Calculated properties

| formula | space group | case | theory | result |
|---|---|---|---|---|
| trigonal tellurium (Te) | P3221 | - | DFT (LDA) | lowest zone-center optical phonon frequency (negative if imaginary) -37.96 1/cm |
| monoclinic Be3ZnSeTe3 | Pm | (100) biaxial strain, ε = +1% | PET-OMAD-S (machine-learned potential) | lowest zone-center optical phonon frequency (negative if imaginary) 52.94 1/cm |
| trigonal Hf2Sn2PtS10 | P-3m1 | - | r²SCAN+rVV10 | lowest zone-center optical phonon frequency (negative if imaginary) 14.88 1/cm |
| trigonal ZrSn3S7Se | P3m1 | under +1.12% shear between [11-20] and [1-100] | PET-MAD-S 1.6+D3(BJ) (machine-learned potential) | lowest zone-center optical phonon frequency (negative if imaginary) 19.27 1/cm |
| rhombohedral Cd4SnSSe4 | R3m | at the lattice parameters of Pb4SnSSe4 | DFT (r2SCAN) | lowest zone-center optical phonon frequency (negative if imaginary) -31.09 1/cm |
| B19 WIr | Pmma | -2.25% biaxial strain in the (010) plane, other dimensions held | SevenNet-0 (machine-learned potential) | lowest zone-center optical phonon frequency (negative if imaginary) 71.28 1/cm |
| rhombohedral aluminum monosulfide (AlS) | R-3m | - | rev-vdW-DF2 | lowest zone-center optical phonon frequency (negative if imaginary) 88.13 1/cm; average lattice thermal conductivity at 300 K 25.56 W m⁻¹ K⁻¹; phonon thermal conductivity perpendicular to the c-axis at 300 K 36.97 W m⁻¹ K⁻¹; κl,avg (300 K, no isotope scattering) 25.91 W m⁻¹ K⁻¹ |
| hcp silver | P63/mmc | - | HSEsol | lowest zone-center optical phonon frequency (negative if imaginary) 74.97 1/cm |
| BaMn2Sn2 | I4/mmm | +2.25% shear strain between [100] and [001] | MACE-MPA-0 (machine-learned potential) | lowest zone-center optical phonon frequency (negative if imaginary) 30.74 1/cm |
| tetragonal BaSe2S | P-421m | -3% [100] uniaxial strain | HISS | lowest zone-center optical phonon frequency (negative if imaginary) 64.42 1/cm |
| rhombohedral Rb3WO3F3 | R3 | under +1.5% shear between [1-100] and [11-20] | DFT (r2SCAN) | lowest zone-center optical phonon frequency (negative if imaginary) 51.62 1/cm; ⟨ε∞⟩ 2.410; long-wavelength refractive index n∞ averaged over polarisation directions 1.552 |
| rhombohedral ordered In0.2Ga0.8P | R3m | - | hybrid DFT (HSE06) | lowest zone-center optical phonon frequency (negative if imaginary) 51.03 1/cm |
| rhombohedral ordered Rb0.8K0.2H | R-3m | - | r²SCAN+D3(BJ)-ATM | lowest zone-center optical phonon frequency (negative if imaginary) 35.32 1/cm; ⟨ε∞⟩ 2.652; long-wavelength refractive index n∞ averaged over polarisation directions 1.628; optical birefringence (extraordinary minus ordinary) 0.001 |
| tetragonal TiNbAu | P4/nmm | pressurized to 8 GPa | hybrid DFT (HSE06) | lowest zone-center optical phonon frequency (negative if imaginary) 92.54 1/cm |
| rhombohedral ordered Mg0.5Zn0.5Sc2O4 | R3m | - | PET-MAD-S 1.6 (machine-learned potential) | lowest zone-center optical phonon frequency (negative if imaginary) 143.9 1/cm; average lattice thermal conductivity at 300 K 13.43 W m⁻¹ K⁻¹; phonon thermal conductivity perpendicular to the c-axis at 300 K 13.63 W m⁻¹ K⁻¹; lattice thermal conductivity in the c direction at 300 K 13.04 W m⁻¹ K⁻¹; κl,avg (300 K, no isotope scattering) 13.61 W m⁻¹ K⁻¹ |
| rhombohedral SrIrGe2 | R-3m | - | DFT (LDA) | lowest zone-center optical phonon frequency (negative if imaginary) 76.38 1/cm |